Computed values

alpha-Al₂O₃ (space group R3̄c, No. 167), point defect Taᵢ, charge +1, spin 1, about S6 symmetry, nucleus: Al with 6 O at 1.79 to 2.23 Å, 2.3 Å from the atom with the most spin, mean of 2 alike / HSE06 (remark: the isotropic part lacks core polarization) / isotropic ²⁷Al hyperfine coupling a: -27.4 MHz / axial ²⁷Al hyperfine coupling b (A∥ = a + 2b): 0.28 MHz
diffusion of the interstitial H along the coincidence interface of Si-terminated CoSi2(111) with Si-terminated 3C-SiC(111), 9:13 heterointerface supercell, azimuthal angle 13.9°, misfit strain of 1.5% and 1.5% accommodated in SiC / PBEsol (remark: the same calculation in r2SCAN missed its lab check; an idealized interface) / segregation energy from the same defect in bulk CoSi2 (negative if bound): -0.83 eV
elementary reaction ZrBr₄(ads) + SiH₃(ads) → ZrBr₃(ads) + SiH₃Br(ads) on the Si-terminated (021) surface of ZrSi₂ in the c < a < b setting / rev-vdW-DF2 (remark: this method puts whole depositions too far uphill) / reaction energy (each species adsorbed separately): 0.80 eV
single H atom with free-standing divacancy-containing graphene, TS geometry for crossing the membrane / r²SCAN+rVV10 (remark: the spin state depends on the k-mesh) / net spin moment: 1 μB
all-amorphous HfO₂-on-InGa₃Zn₂O₈ stack, Hf atom (bonded to 6 O at 2.01 to 2.31 Å and 2 F at 2.24 to 2.52 Å; bonded to the added F; 0.2 Å into the amorphous HfO2 from the interface) at an O vacancy with added 2 F (charge 0; 1.4 Å into the amorphous HfO2 from the interface) in a stack / HSE06 ΔSCF (remark: atoms' shifts narrowly missed their lab check; one small model of the interface; includes a wider rearrangement of the stack; the frozen core made Hf's shifts 21% too large in test molecules) / core-level Hf 4f binding-energy shift (relative to the same atom without the defect): 0.32 eV
atomic H adsorbed on Ru/Si-terminated CsCl-type RuSi(110) precovered with 8.2 CH3 per nm², A = 0.97 nm² / optB88-vdW//rev-vdW-DF2 (remark: the same calculation in rev-vdW-DF2 missed its lab check on clean surfaces; the surface itself rearranges) / formation energy (against H2(g)): -0.22 eV / change in adsorption energy from the clean surface (positive if weaker): -0.03 eV
amorphous In-Ga-Zn-O (In:Ga:Zn = 1:2:1), O atom (bonded to 1 In and 2 Ga; 3.65 Å from the defect) at an O vacancy (charge 0; the missing O was bonded to 1 In and 2 Ga; nearest metals Ga at 1.4 Å, Ga at 1.5 Å, In at 3.3 Å, In at 3.4 Å and Ga at 3.5 Å) / r2SCAN (remark: such values missed their lab check; a learned potential made the glass; includes a lasting rearrangement of the glass; the sign means little, as η is near 1) / quadrupole coupling C_Q of ¹⁷O: -5.28 MHz / field-gradient asymmetry η: 0.99
bare Pt(111), ordered monolayer of the thiol C11H24OS (R-SH → RS* + ½ H2, R = 11-hydroxyundecyl), 3.75 molecules per nm², 1 per cell / rev-vdW-DF2 (remark: not checked against measurements) / reaction energy per molecule (from the uncoated surface and the gas, negative if favourable): -2.56 eV / reaction energy per area (from the uncoated surface and the gas, negative if favourable): -9.6 eV/nm² / work function of the uncoated surface: 5.97 eV
adsorbed HCO on Si-terminated Mo₅Si₃(110) / r²SCAN+rVV10//rev-vdW-DF2 (remark: the same calculation in rev-vdW-DF2 missed its lab check) / formation energy (against CH4(g), H2O(g) and H2(g)): 1.40 eV
single adatom of Pt at a step of type A (square microfacet) on Ag(111) / transition-state theory on PBEsol with r²SCAN+rVV10's prefactor (remark: the same calculation in r2SCAN+rVV10 missed its lab check on barriers; the adatom is metastable, as it's lower once it enters or rearranges the surface) / rate per path of descending the step by a hop (25 °C): 2.8e-05 s⁻¹ / rate per path of descending the step by a hop (100 °C): 0.066 s⁻¹ / rate per path of descending the step by a hop (250 °C): 450 s⁻¹ / rate per path of descending the step by a hop (400 °C): 60000 s⁻¹
Si (space group Fd-3m), Tl on Si's site at the Frank partial of interstitial type, Burgers vector 1/3⟨111⟩, line along ⟨110⟩, fault plane (111), core structure: 5/7 ring, with every atom fourfold, one defect per 15.4 Å of line / dielectric-dependent r²SCAN hybrid on r²SCAN geometries (remark: the same calculation in r2SCAN missed its lab check) / binding energy to the dislocation (positive if they attract, Fermi level at mid-gap, charge +1 at the core and -1 in the bulk): 1.16 eV
gas-phase Mo(allyl)(CO)₂ → Mo(CO)₂ + allyl / CCSD(T)//ωB97X-D3(BJ) (remark: not checked against measurements; some of this molecule's thresholds have a large triples correction; a ground state's spin is unsure) / bond dissociation energy at 0 K: 3.09 eV